First-principles data

compound & case & method & remark & C_Q(¹⁷O) [MHz] \\
\hline
amorphous oxide with a metal composition of In:Ga:Zn = 5:1:3 & O atom (bonded to 1 In and 2 Zn at 2.02 to 2.20 Å), defect-free, quenched sample 3 & r2SCAN with semicore states & such values missed their lab check; a learned potential made the glass & -2.12 \\
a-InGaZnO$_4$ at a low density of 5.53 g/cm³ & O atom (bonded to 2 In and 1 Zn; 3.32 Å from the defect) at an O vacancy holding one H (charge -1; as H on metal; the missing O was bonded to 4 In; nearest metals In at 1.9 Å, In at 2.0 Å, In at 2.5 Å, In at 2.7 Å and Ga at 3.6 Å) & LAK on r2SCAN geometries & such values missed their lab check; a learned potential made the glass; metals trap two of the electrons, and in HSE06 such forms are almost never as stable as charge +1; includes a lasting rearrangement of the glass & 4.29 \\
amorphous oxide with a metal composition of In:Ga:Zn = 5:1:6 & O atom (bonded to 3 In; 3.25 Å from the defect) at interstitial H (charge -1; as H on metal; nearest metals Zn at 1.7 Å, Zn at 1.7 Å, Ga at 2.8 Å, Zn at 3.0 Å and In at 3.1 Å) & HSE06 on r2SCAN geometries & such values missed their lab check; a learned potential made the glass; usually not the lowest form at this charge & 5.44 \\
amorphous In2O3 & O atom (bonded to 4 In at 2.10 to 2.31 Å), defect-free, quenched sample 4 & r2SCAN with semicore states & such values missed their lab check; a learned potential made the glass & 1.08 \\